Within PET-OMat-S (machine-learned potential), Ga$_{2}$InP$_{3}$ (C222$_{1}$) is found to have a mean lattice thermal conductivity at 300 K of 35.19 W/(m K) and a mean lattice thermal conductivity at 300 K with a single isotope of each element of 36.17 W/(m K).
MnBa$_{2}$TeO$_{6}$ (Fm$\bar{3}$m) ((001) biaxial strain, ε = +0.75%) was studied in DFT (r2SCAN) (remark: not the ground state), where its lowest optical phonon at the zone centre (negative if imaginary) equals 108.3 cm⁻¹.